Simulation summary

Within DFT (PBEsol), InAl3N4 (space group P3m1) (at 15 GPa) is found to have a static εr of 9. Within PBE+D4, Al1 Ga1 N1 Sb1 (space group #160) (P = 4 GPa) is found to have a volume per atom of 17 Å^3/atom. Within GFN1-xTB (tight binding), S3 Se1 W2 (space group #164) ((0001) in-plane biaxial strain of +2.4%) (remark: without LO-TO splitting) is found to have a highest optical phonon frequency at Γ of 432 cm-1. Within PW91, Na3AuO (sodium gold oxide) (space group #221) is found to have a volume per atom of 20 Å^3/atom. Hf2ZrNbTe8 (space group P-3m1) was studied in DFT (PBE) (remark: doubtful: it includes the strain energy of another functional's geometry), where its formation energy equals -0.7 eV per atom. La2 S2 Te1 (space group #139) (P = 2 GPa) was studied in DFT (PBE), where its reciprocal of the direction-averaged inverse hole effective mass equals 0.343 m_0. LiAgTaNbO6 (space group R3) (-1% uniaxial strain along [1-100]) was studied in DFT (PBEsol), where its E_strain equals 0.661 meV per atom and its uniaxial tensile stress (negative in compression) equals -1.614 GPa. Within PET-OMat-S (machine-learned potential), B1 C1 Nd1 (space group #107) is found to have a volume per atom of 17 Å^3/atom. NaGaF4 (sodium gallium fluoride) (space group #166) was studied in HSE06@PBE, where its calculated Eg equals 6.8 eV. Within DFT (PBEsol), CdZnO2 (cadmium zinc oxide) (space group #26) (+2.25% (010) biaxial strain, out-of-plane dimension fixed) is found to have an E_strain of 10.15 meV per atom and an average in-plane normal stress (+ tensile, − compressive) of 5.237 GPa. Ba3GeSe4 (space group Pm-3m) was studied in DFT (PBEsol), where its D_calc equals 5.053 g/cm³, its average nearest-neighbor distance equals 3.204 Å, its a equals 6.408 Å and its mean bond length between the Se site and its 6 nearest neighbours equals 3.204 Å. CsBiF4 (cesium bismuth fluoride) (space group #166) (sheared by +2.25% between the [0001] and [1-100] axes) was studied in LAK, where its calculated direct band gap equals 5.206 eV.